First-principles data

compound & case & theory & remark & surface formation energy (mean of both faces) [J m-2] & film energy above the cubic fluorite bulk (Fm-3m) [meV per cation] & absolute difference in E_vac between the top and bottom surfaces [eV] \\
\hline
free-standing (111)-cut slab of CaF₂-type CeO2 (Fm-3m) containing 6 cation planes & 1×2 cell, bare & PBEsol on r²SCAN+rVV10 geometries & not checked against measurements & 0.83 & 219.2 & 0.00 \\